Calculated properties

WC gives ZnCd2STe2 [P3m1] a calculated band gap of 0.00 eV. DFT-PBEsol gives Cu₄PtTi [F4̄3m] (strained +4.5% in shear between [110] and [001]) a calculated band gap of 0.00 eV. DFT-HSE06 predicts that Ni₂CoFe [P4/mmm] (ε_biax = +2% in the (001) plane, all other strains zero) has a calculated band gap of 0.00 eV. r2SCAN+rVV10 predicts that GeSnS2Se2 [Pm] (on the lattice of HfSnS2Se2) has a calculated band gap of 0.67 eV.